Within r²SCAN, a (01-15) slab of Sr4AgF10 (space group R-3m, #166) (outermost layer 5 F, subsurface Sr4Ag, from the bulk band edges) is found to have an IP of 6.23 eV.

Within HSE, a (11-1) slab of AgNi(CO3)2 (space group C2/c, #15) (outermost layer O, subsurface O and Ag, from the bulk band edges) is found to have an IP of 7.93 eV.

Within HSE, a (001) slab of Sr2ScO3F (space group P4/nmm, #129) (outermost layer F, subsurface Sr, from the bulk band edges) is found to have an IP of 4.88 eV.

Within r²SCAN, a (10-11) slab of SrGe7P12 (space group R-3, #148) (outermost layer Ge, subsurface P, from the bulk band edges) is found to have an IP of 5.25 eV.

A (10-11) slab of arsenic triselenide (space group P-3m1, #164) (outermost layer As, subsurface 3 Se, from the bulk band edges) was studied in HSE, where its IP equals 5.16 eV.

Within r²SCAN, a (010) slab of BeSiAsP (space group Cc, #9) (outermost layer SiAs, subsurface BeP, from the bulk band edges) is found to have an IP of 5.51 eV.

Within r²SCAN, a (110) slab of LuYO3 (space group C2, #5) (outermost layer YO3, subsurface Lu3O3, from the bulk band edges) is found to have an IP of 5.18 eV.

The (110) surface of Rb3TiF7 (space group P4/mbm) (ending in half a plane of Rb2F2 over Rb, from the bulk band edges) was studied in r²SCAN, where its IP equals 6.13 eV.

The (110) surface of CdZnSi2As4 (space group I-4) (ending in CdSiAs2 over As, from the bulk band edges) was studied in r²SCAN, where its IP equals 5.16 eV.

Within HSE, a (110) slab of Cr4GeS8 (space group F-43m, #216) (outermost layer S (out of CrS2), subsurface CrS (out of CrS2) and Cr2GeS4, from the bulk band edges) is found to have an IP of 6.30 eV.

A (10-12) slab of BiRuSbO6 (space group P-31c, #163) (outermost layer 2 O, subsurface 2 O and RuSb, from the bulk band edges) was studied in HSE, where its IP equals 5.97 eV.

The (110) surface of epsilon-Bi2O3 (space group Pccn) (ending in BiO over BiO and 2 O, from the bulk band edges) was studied in HSE, where its IP equals 5.69 eV.

Within HSE, a (10-1) slab of double perovskite Y2CoMnO6 (outermost layer O, subsurface O and O, from the bulk band edges) is found to have an IP of 6.15 eV.

Within HSE, the (110) surface of AgInTeSe (space group Cc) (ending in Se over In, Se and In, from the bulk band edges) is found to have an IP of 5.85 eV.

Within HSE, a (11-20) slab of ordered GeTe0.875Se0.125 (space group R3m, #160) (outermost layer Ge4Te3Se, subsurface Ge, from the bulk band edges) is found to have an IP of 4.75 eV.

Within HSE, a (10-1) slab of iron pyroborate (space group P-1, #2) (outermost layer O, subsurface Fe, B and 2 O, from the bulk band edges) is found to have an IP of 5.22 eV.